First-principles data

BLYP run on Cu₅Zn in P-3m1, (10-10) face, t_film = 4.4 Å (remark: doubtful) finished: average DOS within approximately ±0.2 eV of the Fermi level = 0.366 states/eV per atom
rev-vdW-DF2 run on Cr2Cl3Br3 in R3, sheet, 1 layer finished: avg. NN distance r_NN = 2.406 Å, thickness t measured between outermost atomic centres = 2.768 Å, lattice parameter along the a axis = 6.156 Å
PET-MAD-S 1.6+D3(BJ) (machine-learned potential) run on S₂Se₄Zr₃ in R3, As on the S site (As_S) (site 2 of 2), 1 in every 8 substituted finished: energy of substitution = 2.5 eV
r²SCAN run on magnesium selenate (MgSeO₄) in Cmcm, S on the Se site (S_Se), 1 in every 6 substituted finished: calculated largest gap near E_F = 3.842 eV, calculated energy of the lowest unoccupied state relative to the highest occupied state = 3.842 eV
GGA-PBEsol run on Pb2SeTe in C2/m, (100) surface, 14.5 Å film finished: avg. NN distance r_NN = 2.977 Å, distance between the top and bottom atomic planes of the slab = 13.45 Å, smallest interatomic separation = 2.848 Å
GGA-PBE run on CdZnTe2 in R3m finished: calculated largest gap near E_F = 0.622 eV, calculated energy of the lowest unoccupied state relative to the highest occupied state = 0.622 eV
r²SCAN run on δ1-molybdenum mononitride, (11-20) face, t_film = 7.2 Å finished: average DOS within approximately ±0.2 eV of the Fermi level = 0.596 states/eV per atom
RPBE run on cubic SrTiO3 in Pm-3m, La substituting for Sr, 1 in 8 (remark: doubtful: it includes the strain energy of another functional's geometry) finished: energy of substitution = -1.1 eV